crystal	symmetry	functional	remark	formation energy [eV atom⁻¹]
La2Y2O	P4/mmm	BEEF-vdW	-	-1.17
Pb3SnSe3S	Cm	r2SCAN	-	-0.61
Ta2PtAl3	R-3m	PET-MAD-S 1.6 (machine-learned potential)	-	-0.67
LaHTeSe	Pm	rVV10	-	-1.04
Rh4Bi4SeS3	R3	PBEsol	-	-0.46
SrNi3	R-3m	r2SCAN	-	0.00
Cd2Mg2SSe3	P3m1	PBEsol	-	-0.91
SiGe3S6Se2	P1	PET-MAD-S 1.6+D3(BJ) (machine-learned potential)	doubtful: it relaxed to a cell whose proportions differ from the given one's by over 8%	-0.48
Mn5HgS2Te4	P3m1	HSE06	not the ground state	-0.74
Hf2CSb	P63/mmc	HSE06	-	-0.85
NaKPdH2	I4mm	PBEsol	-	-0.22
Ga2SeTe2	Cc	PBEsol	-	-0.36
KRbCa2AsSb	P4mm	PBEsol	-	-0.82
BaSrZnO2Br2	Cm	MACE-MPA-0 (machine-learned potential)	-	-2.29
CdZn3W4Se16	P2	AM05	doubtful: it includes the strain energy of another functional's geometry	-0.17
K2PdClBr3	Amm2	PBEsol	-	-1.32